Computed values

- C16H30CrO4P2 (P-1): r2SCAN+rVV10 phosphorus 3p occupation number per atom 2.6, occupied P 3p band center relative to the valence band maximum -3.92 eV, oxygen 2p occupation number per atom 4.5, occupied O 2p band center relative to the valence band maximum -6.44 eV
- Cs3Tl2NpCl9 (cesium thallium neptunium chloride) (P-3m1): r2SCAN+U cesium 5p occupation number per atom 6.0, occupied Cs 5p band center relative to the valence band maximum -8.04 eV, thallium 6s occupation number per atom 1.9, occupied Tl 6s band center relative to the valence band maximum -3.44 eV, thallium 6p occupation number per atom 0.9, neptunium 6d occupation number per atom 2.2
- Y2AgIn (Fm-3m): DFT-r2SCAN indium 5p occupation number per atom 2.8, centre of gravity of the occupied In 5p states with respect to the Fermi energy -1.85 eV
- La3MnIn3Ge2 (lanthanum manganese indium germanide) (P-62m): DFT-r2SCAN indium 5s occupation number per atom 1.1, centre of gravity of the occupied In 5s states with respect to the Fermi energy -5.78 eV, indium 5p occupation number per atom 2.1, centre of gravity of the occupied In 5p states with respect to the Fermi energy -2.73 eV, germanium 4s occupation number per atom 1.3, centre of gravity of the occupied Ge 4s states with respect to the Fermi energy -8.40 eV